Q: What does SCAN+rVV10 give for tetragonal CdMgS₂ [I-42d] (in the PbMgS₂ lattice)?
A: The electron effective mass is 0.21 electron masses.

Task: estimate the GGA-PBEsol result for monoclinic MgCd₃Zn₂O₆ [Cm] (remark: doubtful: the gap is so narrow that the bands may be inverted).
Answer: electron effective mass 0.09 electron masses

Task: estimate the rev-vdW-DF2 result for PICl6 [P-421m].
Answer: electron effective mass 2.71 electron masses

Task: estimate the GGA-PBEsol result for monoclinic K₄Ag₃AuZr₂S₈ [C2] (-0.8% uniaxial deformation along [001]).
Answer: electron effective mass 0.36 electron masses

Task: estimate the GGA-PBEsol result for tetragonal Ca₄SbS₂Cl [I4/mmm] (remark: doubtful).
Answer: electron effective mass 0.40 electron masses

Q: What does rVV10 give for triclinic C₁₀H₁₀Br₂N₂ [P-1]?
A: The electron effective mass is 2.24 electron masses.

Q: What does r²SCAN give for monoclinic AgAuPbO₂ [C2/c]?
A: The electron effective mass is 0.44 electron masses.

Task: estimate the HSE06+D3 result for orthorhombic SeO₃ [Cmcm] (P = 1 GPa).
Answer: electron effective mass 0.65 electron masses

Q: What does DFT-LDA give for hexagonal Mg₂ZnBN₃ [P6₃/mmc] ((0001) biaxial strain, ε_∥ = -2.25%, ε_⊥ = 0)?
A: The electron effective mass is 0.25 electron masses.

Q: What does GGA-PBEsol give for orthorhombic Mg₂SbAs₃ [Cmc2₁] (P = 0.5 GPa)?
A: The electron effective mass is 0.35 electron masses.

Task: estimate the r²SCAN result for monoclinic HfZrGe₂O₈ [C2/m].
Answer: electron effective mass 0.39 electron masses

Task: estimate the r²SCAN result for CClN [I4mm] (remark: doubtful).
Answer: electron effective mass 1.29 electron masses

Q: What does PBEsol+SOC give for pyrite-type MgSe2 [Pa-3]?
A: The electron effective mass is 0.62 electron masses.

Task: estimate the GGA-PBEsol result for triclinic BaSrIn₄O₈ [P1].
Answer: electron effective mass 0.25 electron masses

Task: estimate the r2SCAN+D3(BJ) result for cubic Li₃GaN₂ [Ia-3] (-2% (110) biaxial strain).
Answer: electron effective mass 0.37 electron masses

Q: What does GLLB-SC give for Ge3Cl2Br4 [P-3m1] (+3.6% biaxial strain in the (0001) plane)?
A: The electron effective mass is 0.52 electron masses.